Simulation summary

Compound	Space group	Case	Method	Result
Sn<sub>4</sub>SiGe<sub>3</sub>	#156	+3.6% [0001]/[11-20] shear strain	PET-OMat-S (machine-learned potential)	energy relative to the unstrained cell 2.723 meV/atom; shear stress 0.842 GPa
tetragonal PbTiO3	P4mm	+0.8% biaxial strain in the (001) plane	DFT-LDA	energy relative to the unstrained cell 1.299 meV/atom; mean in-plane stress, positive in tension 2.260 GPa
CuInC<sub>2</sub>O<sub>6</sub>	#148	+2.25% (0001) biaxial strain, out-of-plane dimension fixed	DFT (PBE)	energy relative to the unstrained cell 6.430 meV/atom; mean in-plane stress, positive in tension 4.597 GPa
WMo<sub>3</sub>N<sub>2</sub>	#44	-1.6% equibiaxial strain in (100)	PET-OMat-S (machine-learned potential)	energy relative to the unstrained cell 13.54 meV/atom; mean in-plane stress, positive in tension -11.52 GPa
Ti<sub>3</sub>PtSi<sub>4</sub>	#6	+1% equibiaxial strain in (001)	PET-OMAD-S (machine-learned potential)	energy relative to the unstrained cell 1.158 meV/atom; mean in-plane stress, positive in tension 1.294 GPa
K2NiF4-type Sr<sub>2</sub>TiO<sub>4</sub>	-	+1% equibiaxial strain in (110)	PW91	energy relative to the unstrained cell 2.186 meV/atom; mean in-plane stress, positive in tension 2.512 GPa
Zn2SSe	P3m1	-0.75% biaxial strain in the (0001) plane	Stillinger-Weber (force field)	energy relative to the unstrained cell 1.054 meV/atom; mean in-plane stress, positive in tension -1.107 GPa
In2Cu	Fm-3m	+0.8% uniaxial strain along [001]	PET-OMat-S (machine-learned potential)	energy relative to the unstrained cell 0.253 meV/atom; uniaxial stress, positive in tension 0.453 GPa
α-quartz-type GaAsO4	P3121	+0.8% biaxial strain in the (10-10) plane	DFT (PBEsol)	energy relative to the unstrained cell 0.240 meV/atom; mean in-plane stress, positive in tension 0.578 GPa
Na<sub>2</sub>Sr<sub>2</sub>CS	#174	+3% strain applied along the [0001] axis	DFT (PBEsol)	energy relative to the unstrained cell 3.751 meV/atom; uniaxial stress, positive in tension 1.871 GPa
InGaAl2O6	Cm	+1.5% biaxial strain in the (010) plane	DFT (PBEsol)	energy relative to the unstrained cell 4.768 meV/atom; mean in-plane stress, positive in tension 4.937 GPa
ZrSiC<sub>2</sub>	#186	+1.5% equibiaxial strain in (0001)	PET-OMAD-S (machine-learned potential)	energy relative to the unstrained cell 5.377 meV/atom; mean in-plane stress, positive in tension 4.279 GPa